{"formula": "BaRuF5", "sg": "P2_1/c, No. 14", "xc": "r²SCAN", "decomposition energy (negative if stable) [meV per atom]": 34}
{"formula": "Zr9CoPd8CuPb9", "sg": "I-4m2", "xc": "r²SCAN", "decomposition energy (negative if stable) [meV per atom]": 57, "DOS(EF) [per eV per atom]": 0.20}
{"formula": "GaNbO3", "sg": "P2_1/c, No. 14", "xc": "r²SCAN", "decomposition energy (negative if stable) [meV per atom]": 28, "atomisation energy per atom [eV atom⁻¹]": 5.91}
{"formula": "Mg2Cr5C3", "sg": "P21/m", "xc": "r²SCAN", "decomposition energy (negative if stable) [meV per atom]": 54, "atomisation energy per atom [eV atom⁻¹]": 4.32, "DOS(EF) [per eV per atom]": 0.46}
{"formula": "Co3Ni3C", "sg": "P-3m1", "xc": "r²SCAN", "decomposition energy (negative if stable) [meV per atom]": 119, "DOS(EF) [per eV per atom]": 0.73}
{"formula": "K8SrCaW4ReO20(AsO4)", "sg": "P1, No. 1", "xc": "HSE06", "decomposition energy (negative if stable) [meV per atom]": 23}
{"formula": "NaMgScWO6", "sg": "R3, No. 146", "xc": "r²SCAN", "decomposition energy (negative if stable) [meV per atom]": 37, "atomisation energy per atom [eV atom⁻¹]": 6.02}
{"formula": "K2SiC23N(PF6)F6", "sg": "P1, No. 1", "xc": "r²SCAN+rVV10", "decomposition energy (negative if stable) [meV per atom]": 33}
{"formula": "LiMnCoSb", "sg": "F-43m", "xc": "r²SCAN", "decomposition energy (negative if stable) [meV per atom]": 176, "DOS(EF) [per eV per atom]": 0.26}
{"formula": "BiNbO3", "sg": "P2_1, No. 4", "xc": "r²SCAN+rVV10", "decomposition energy (negative if stable) [meV per atom]": 42}
{"formula": "Ni6AlSi", "sg": "P4/mmm", "xc": "r²SCAN", "decomposition energy (negative if stable) [meV per atom]": 3, "DOS(EF) [per eV per atom]": 0.65}
{"formula": "Mg10Mn2V3O15", "sg": "Cm, No. 8", "xc": "r²SCAN+U", "decomposition energy (negative if stable) [meV per atom]": 30}
{"formula": "BaClF5", "sg": "P21/m", "xc": "r²SCAN", "decomposition energy (negative if stable) [meV per atom]": 26}
{"formula": "YAu3S3", "sg": "P2/c, No. 13", "xc": "r²SCAN+rVV10", "decomposition energy (negative if stable) [meV per atom]": 47}
{"formula": "Nb6Mn6BeGe5", "sg": "P-62m, No. 189", "xc": "r²SCAN+rVV10", "decomposition energy (negative if stable) [meV per atom]": -10, "DOS(EF) [per eV per atom]": 0.22}
{"formula": "CuMg3SbF5", "sg": "P2_1, No. 4", "xc": "r²SCAN+rVV10", "decomposition energy (negative if stable) [meV per atom]": 65}
{"formula": "AlV2O4", "sg": "I4_1/amd, No. 141", "xc": "r²SCAN+U", "decomposition energy (negative if stable) [meV per atom]": -47}
{"formula": "ZrGaSi2", "sg": "Pmma, No. 51", "xc": "r²SCAN", "decomposition energy (negative if stable) [meV per atom]": 35, "DOS(EF) [per eV per atom]": 0.24}
{"formula": "Mg2TaO4", "sg": "P1, No. 1", "xc": "r²SCAN", "decomposition energy (negative if stable) [meV per atom]": 86, "atomisation energy per atom [eV atom⁻¹]": 6.16}
{"formula": "ZnAlGeN3", "sg": "P2_1, No. 4", "xc": "r²SCAN", "decomposition energy (negative if stable) [meV per atom]": 17, "atomisation energy per atom [eV atom⁻¹]": 4.64}
{"formula": "TaIr12In3B2", "sg": "R3m", "xc": "r²SCAN", "remark": "with spin-orbit coupling", "decomposition energy (negative if stable) [meV per atom]": 34}
{"formula": "Mg3BiAs2P", "sg": "P6_3mc, No. 186", "xc": "r²SCAN+rVV10", "decomposition energy (negative if stable) [meV per atom]": 80, "atomisation energy per atom [eV atom⁻¹]": 3.03}
{"formula": "Cs3Ag3Bi2", "sg": "Cmcm, No. 63", "xc": "r²SCAN", "remark": "with spin-orbit coupling", "decomposition energy (negative if stable) [meV per atom]": 32}
{"formula": "Ta6NbBi", "sg": "Pmm2, No. 25", "xc": "r²SCAN", "remark": "with spin-orbit coupling", "decomposition energy (negative if stable) [meV per atom]": 72}